First-principles data

bixbyite indium oxide, Co substitutional on In (CoIn), S6-symmetric In site, neutral | r2SCAN meta-GGA | interatomic separation r(Co-O) for the 6 O atoms closest to Co 1.99 Å | Co–O bond-stretching stiffness for each of the 6 O atoms closest to Co 2.8 eV/Å²